Calculated properties

formula & symmetry & case & functional & mean distance from B to 3 C neighbours (for the defect's B nearest to C) [Å] & mean distance from B to 3 Si neighbours (for the defect's B nearest to Si) [Å] \\
\hline
4H-SiC & P63mc & B on C's site next to B on Si's site, 4H polytype, charge -1, Cs symmetry & HSE06 at r²SCAN's lattice & 1.697 & 1.935 \\